DFT results

At the r2SCAN+rVV10 level, the (010) surface of orthorhombic PtGeSe (Pca2<sub>1</sub>) shows a semilocal electron affinity of 5.14 eV and a semilocal ionisation energy of 5.79 eV.

According to r²SCAN, monoclinic Na<sub>2</sub>Zn<sub>2</sub>C<sub>12</sub>O<sub>12</sub>·2H<sub>2</sub>O (P2<sub>1</sub>/c) has a bulk modulus of 48 GPa.

At the r2SCAN+rVV10 level, Hg2SiTe4 (I-4) shows a net magnetic moment of 0.0 μB per atom.

At the r²SCAN level, cubic RhMgSc<sub>4</sub> (F-43m) shows a bulk modulus of 69 GPa.

According to revTPSS, interstitial Be in ZrTiN (Pmmn) has a binding energy of one added Be atom of -1.14 eV, a volume that one added Be atom takes up of 9.8 Å³ and a change of the cell's net moment with one Be atom added of 0.00 μB.

According to r²SCAN, the (011) surface of triclinic CdTm<sub>8</sub>Pb<sub>15</sub>Sb<sub>8</sub>O<sub>48</sub> (P1) has a surface energy of 0.8 J/m².

According to HSEsol, Mg7Cd16ZnSe16S8 (Pm) has a volume of 26 Å³ per atom.

According to HSE06+D3, MnW17Se36 (Amm2) (remark: the magnetic order is undecided) has a largest atomic moment of 3.00 μB and a magnetisation of 0.01 T.